According to ωB97X-D3(BJ), gaseous SeCl(NiPr2)⁺ (doublet, cation of: chloro(diisopropylamido)selenium) (remark: the ion is at best metastable) has a Se partial atomic charge (Hirshfeld) of 0.43 e, a Cl partial atomic charge (Hirshfeld) of 0.06 e, a Hirshfeld charge on the diisopropylamide ligand of 0.51 e, a Hirshfeld spin population on the Se atom of 0.37, a Hirshfeld spin population on the Cl atom of 0.06 and a Hirshfeld ligand spin population, NiPr2 of 0.57.